Task: estimate the DFT-PBEsol result for Rb2Li2Cd2Se3S in C2.
Answer: mean electronic relative permittivity 5.131 and long-wavelength refractive index (mean over directions) 2.265

Q: What does DFT-PBEsol give for Cs2KNaOI2 in Immm?
A: The mean electronic relative permittivity is 3.282 and the long-wavelength refractive index (mean over directions) is 1.812.